First-principles data

crystal, symmetry, system, functional, remark, phonon frequency (below which 50% of the heat is carried) [THz], phonon mean free path (below which 50% of the heat is carried) [nm]
4H-silicon carbide, -, "aluminum-for-carbon substitution (Al_C), 4H stacking, hexagonal C position, Q = +1, 2 unpaired electrons per defect, N_def = 1·10²⁰ cm⁻³, RTA solution at 300 K without free-carrier scattering", HSE06 (partly with r2SCAN force constants) + T-matrix and Boltzmann transport, "the same calculation in r2SCAN missed its lab check on dopants that give free carriers; the defect's scattering is probably a little low; leaves out scattering by the defect's spin or reorientation; from a small supercell, whose images affect the defect strongly", 2.4, 1900
zinc-blende indium phosphide, -, "lithium interstitial (Liᵢ), q = +1, defect density 1×10²⁰ cm⁻³, RTA at 300 K, without phonon-carrier scattering", r2SCAN + T-matrix and Boltzmann transport, this method missed its lab check on dopants that give free carriers; the defect's scattering is probably a little low, 1.3, 660
corundum (alumina), -, "nitrogen interstitial (Nᵢ), q = -3, defect density 1×10²⁰ cm⁻³, RTA at 300 K, without phonon-carrier scattering", r2SCAN + T-matrix and Boltzmann transport, this method missed its lab check on dopants that give free carriers; the defect's scattering is probably a little low, 3.8, 74
monoclinic HfO2, P21/c, "vacancy on O's site, threefold O site, charge +2, no free-carrier scattering, 1e20 defects/cm³, 300 K, relaxation-time approximation", PBEsol (partly with r2SCAN force constants) + T-matrix and Boltzmann transport, the same calculation in r2SCAN missed its lab check on dopants that give free carriers; the defect's scattering is probably a little low; the host's anharmonic force constants fit less well than usual; a lower structure may have been missed; this charge state may not be the stable one, 2.1, 39
zinc-blende boron phosphide, F4̄3m, "arsenic-for-boron substitution (As_B), neutral defects, 1 × 10²⁰ cm⁻³, 300 K, RTA", HSE06 (partly with r2SCAN force constants) + T-matrix and Boltzmann transport, "the same calculation in r2SCAN missed its lab check; rough, as its electronic state depends on the k-points; the force constants are rough", 4.8, 140
zinc-blende aluminum phosphide, -, "antimony-for-aluminum substitution (Sb_Al), q = +2, defect density 1×10²⁰ cm⁻³, RTA at 300 K, without phonon-carrier scattering", PBEsol (partly with r2SCAN force constants) + T-matrix and Boltzmann transport, the same calculation in r2SCAN missed its lab check on dopants that give free carriers; the defect's scattering is probably a little low, 2.7, 75
wurtzite GaN, P63mc, "Si on N's site, charge -1, no free-carrier scattering, 1e20 defects/cm³, 300 K, relaxation-time approximation", r2SCAN + T-matrix and Boltzmann transport, this method missed its lab check on dopants that give free carriers; the defect's scattering is probably a little low; the change in the bonds probably reaches beyond the atoms calculated, 2.2, 800
zinc-blende aluminum arsenide, F4̄3m, "hydrogen-for-arsenic substitution (H_As), neutral, off-site H, vacancy–interstitial-like, defect concentration 1×10²⁰ cm⁻³, 300 K, RTA", PBEsol (partly with r2SCAN force constants) + T-matrix and Boltzmann transport, the same calculation in r2SCAN missed its lab check, 1.3, 230
ZnInGaO₄ (indium gallium zinc oxide), R3m, "boron-for-indium substitution (B_In), host modeled as ordered, neutral charge state, relaxed off-site geometry similar to B_i + neighboring vacancy, 1E20 defects/cc, temperature 300 K, relaxation-time approx.", r2SCAN + T-matrix and Boltzmann transport, "this method missed its lab check; the real, disordered material conducts heat much less well", 1.3, 230
beta-gallium oxide, C2/m, "arsenic-for-gallium substitution (As_Ga), RTA solution at 300 K for 1 × 10²⁰ charge-neutral defects per cm³ on octahedral gallium sites", r2SCAN + T-matrix and Boltzmann transport, this method missed its lab check, 2.1, 87
wurtzite AlN, P63mc, "interstitial Fe, charge +2, no free-carrier scattering, 1e20 defects/cm³, 300 K, relaxation-time approximation", HSE06 (partly with r2SCAN force constants) + T-matrix and Boltzmann transport, the same calculation in r2SCAN missed its lab check on dopants that give free carriers; the defect's scattering is probably a little low, 3.5, 410
cubic gallium arsenide, -, "tungsten-for-gallium substitution (W_Ga), defect charge +1, spin moment 2 μ_B, concentration 1·10²⁰ cm⁻³, RTA solution at T = 300 K, neglecting scattering by free electrons and holes", PBEsol (partly with r2SCAN force constants) + T-matrix and Boltzmann transport, the same calculation in r2SCAN missed its lab check on dopants that give free carriers; the defect's scattering is probably a little low; leaves out scattering by the defect's spin or reorientation, 1.3, 190
wurtzite ZnO, P63mc, "N on O's site, charge -1, no free-carrier scattering, 1e20 defects/cm³, 300 K, relaxation-time approximation", r2SCAN + T-matrix and Boltzmann transport, this method missed its lab check on dopants that give free carriers; the defect's scattering is probably a little low, 2.2, 110
AlSb, F-43m, "C on Al's site, charge +1, no free-carrier scattering, 1e20 defects/cm³, 300 K, relaxation-time approximation", PBEsol (partly with r2SCAN force constants) + T-matrix and Boltzmann transport, the same calculation in r2SCAN missed its lab check on dopants that give free carriers; the defect's scattering is probably a little low, 1.0, 780
cubic indium oxide, -, "magnesium-for-indium substitution (Mg_In), In position of site symmetry C2, defect charge +1, defect density 1E20/cm³, 300 K, BTE-RTA, electron-phonon scattering not included", r2SCAN + T-matrix and Boltzmann transport, this method missed its lab check on dopants that give free carriers; the defect's scattering is probably a little low, 1.3, 120
cubic indium arsenide, F4̄3m, "phosphorus-for-indium substitution (P_In), q = +2, defect density 1×10²⁰ cm⁻³, RTA at 300 K, without phonon-carrier scattering", r2SCAN + T-matrix and Boltzmann transport, this method missed its lab check on dopants that give free carriers; the defect's scattering is probably a little low; the host's gap nearly or wholly closes in this functional, 0.96, 430
zinc-blende GaP, F-43m, "Ta on Ga's site, neutral, 2 unpaired electrons, 1e20 defects/cm³, 300 K, relaxation-time approximation", HSE06 (partly with r2SCAN force constants) + T-matrix and Boltzmann transport, "the same calculation in r2SCAN missed its lab check; leaves out scattering by the defect's spin or reorientation; from a small supercell, whose images affect the defect strongly", 1.4, 450
beta-silicon nitride, -, "aluminum-for-silicon substitution (Al_Si), q = -1, defect density 1×10²⁰ cm⁻³, RTA at 300 K, without phonon-carrier scattering", r2SCAN + T-matrix and Boltzmann transport, this method missed its lab check on dopants that give free carriers; the defect's scattering is probably a little low; this method makes the pure crystal's conductivity far too high, 4.3, 320
diamond cubic silicon, -, "tellurium at a substitutional site (Te_Si), charge state +1, 1 unpaired electron, free-carrier scattering neglected, defect concentration 1 × 10²⁰ cm⁻³, T = 300 K, RTA", r2SCAN + T-matrix and Boltzmann transport, this method missed its lab check on dopants that give free carriers; leaves out scattering by the defect's spin or reorientation; sensitive to a small gap between the defect's levels, 1.5, 720
cubic boron arsenide, -, "phosphorus-for-boron substitution (P_B), q = +2, defect density 1×10²⁰ cm⁻³, RTA at 300 K, without phonon-carrier scattering", PBEsol (partly with r2SCAN force constants) + T-matrix and Boltzmann transport, "the same calculation in r2SCAN missed its lab check on dopants that give free carriers; from a small supercell, whose images affect the defect strongly", 4.6, 350
zinc-blende GaSb, F-43m, "C on Ga's site, charge +1, no free-carrier scattering, 1e20 defects/cm³, 300 K, relaxation-time approximation", PBEsol (partly with r2SCAN force constants) + T-matrix and Boltzmann transport, the same calculation in r2SCAN missed its lab check on dopants that give free carriers; the defect's scattering is probably a little low; the host's gap nearly or wholly closes in this functional; sensitive to a small gap between the defect's levels, 1.0, 480
zinc-blende GeSi, -, "magnesium-for-germanium substitution (Mg_Ge), ordered model, charge state 0, 2 unpaired spins, defect density 1e20 cm^-3, relaxation time approximation at 300 K", PBEsol (partly with r2SCAN force constants) + T-matrix and Boltzmann transport, "the same calculation in r2SCAN missed its lab check; leaves out scattering by the defect's spin or reorientation; the change in the bonds probably reaches beyond the atoms calculated; rough, as its electronic state depends on the k-points; the real, disordered material conducts heat much less well", 1.3, 660
C (carbon), Fd3̄m, "boron at a substitutional site (B_C), q = -1, defect density 1×10²⁰ cm⁻³, RTA at 300 K, without phonon-carrier scattering", r2SCAN + T-matrix and Boltzmann transport, this method missed its lab check on dopants that give free carriers, 13, 550
rutile tin dioxide, -, "sodium-for-tin substitution (Na_Sn), q = -3, defect density 1×10²⁰ cm⁻³, RTA at 300 K, without phonon-carrier scattering", PBEsol (partly with r2SCAN force constants) + T-matrix and Boltzmann transport, the same calculation in r2SCAN missed its lab check on dopants that give free carriers; the defect's scattering is probably a little low; the change in the bonds probably reaches beyond the atoms calculated, 2.4, 68